## bare CoSi2(111), ending in a Si-Co-Si trilayer, ordered monolayer of the thiol C8H18S (R-SH → RS* + ½ H2, R = octyl), 5.47 molecules/nm², 2 per cell
optB88-vdW on rev-vdW-DF2 geometries results
remark: not checked against measurements; noisy by about 0.05 eV
substrate workfunction (WF) before SAM deposition: 5.31 eV